DFT-PBEsol run on Sn5SiGe6 in P3m1, As substituting for Ge (site 5 of 6), 5.56% As (remark: doubtful) finished: total magnetic moment per cell = 0.327 μ_B, maximum local spin moment = 0.013 μ_B
DFT (r2SCAN) run on CsHgSb in P63/mmc, #194, point defect Sn_Sb, 12.5% Sn finished: total magnetic moment per cell = 0.999 μ_B, maximum local spin moment = 0.296 μ_B
r2SCAN+D3(BJ) run on Sn4S7Se in Pm, #6, point defect Bi_Sn (site 4 of 4), 1 in 8 (remark: doubtful: the moment doesn't fit the electron count, so bands are partly filled on this k-mesh) finished: total magnetic moment per cell = 0.556 μ_B, maximum local spin moment = 0.067 μ_B
DFT (r2SCAN) run on Sc2Ge2Te5 in P-3m1, #164, point defect I_Te (next to 3 Sc), 1 in 20 (remark: doubtful) finished: total magnetic moment per cell = 0.026 μ_B, maximum local spin moment = 0.002 μ_B